Computed values

compound & symmetry & case & theory & result \\
\hline
CuGaHg$_2$Se$_4$ & I$\bar{4}$ & - & DFT-HSE06 & computed band gap E$_g$ 0.44 eV \\
HfK$_2$O$_3$ & P6$_3$/mcm & - & DFT-r2SCAN & mean atomic volume 15.1 Å³ per atom \\
indium(II) sulfide & Pnnm & $\mathrm{Zn_{In}}$ center & the study of a defect (r2SCAN, along one configuration coordinate) & full width at half height of the defect luminescence band at 300 K 0.48 eV; defect Huang-Rhys factor S 39.8 \\
MgTaRu2 & Fm-3m & compare: structure & LDA against the same structure relaxed again & ΔE (LDA) relative to the lower-lying structure reported for this attempt 4 meV atom⁻¹ \\
AlH$_2$Sc$_2$ & I4/mmm & - & DFT-r2SCAN & G 55 GPa; Young modulus 136 GPa \\
dirubidium tungstate & C2/m & - & DFT-r2SCAN & K$_0$ 29 GPa \\
HfZr & P-6m2 & (11-23) surface & DFT-r2SCAN & surface formation energy 2.07 J m⁻² \\
gadolinium orthovanadate & I4$_1$/amd & ion: H, by: interstitial, directions: 1 & r2SCAN (on a learned potential's structures, which DFT didn't relax again where its forces were small, with any size correction from that potential's own relaxations) & diffusion barrier of interstitial hydrogen along the most favourable path 0.38 eV \\